Ba1 O9 Sr2 Ti3 (P4/mmm), +3% biaxial strain in the (100) plane by MACE-MPA-0 (machine-learned potential) => V/N 13 Å3/atom
MgZnGa2Al2O8 (Imm2), -1% biaxial strain in the (001) plane by HSE06 => theoretical minimum direct band gap 5.535 eV, median optical transition energy 13.67 eV, strain energy 1.684 meV/atom, average of the two in-plane principal stresses (tension taken as positive) -2.641 GPa